DFT results

salesite basic copper iodate by r2SCAN+rVV10 => 3d-projected electron count per Cu site in the occupied bands 9.2, Cu 3d-band center vs. VBM (occupied states) -1.83 eV, 1s-projected electron count per H site in the occupied bands 0.3, H 1s-band center vs. VBM (occupied states) -6.80 eV, 5p-projected electron count per I site in the occupied bands 2.2, I 5p-band center vs. VBM (occupied states) -5.74 eV
cubic Mn<sub>2</sub>VSn [Fm-3m, cubic] by r²SCAN => 3d-projected electron count per Mn site in the occupied bands 5.7, mean energy of the filled manganese 3d states measured from the Fermi level -3.20 eV, 3d-projected electron count per V site in the occupied bands 3.9, mean energy of the filled vanadium 3d states measured from the Fermi level -2.11 eV, 5s-projected electron count per Sn site in the occupied bands 1.4, mean energy of the filled tin 5s states measured from the Fermi level -8.98 eV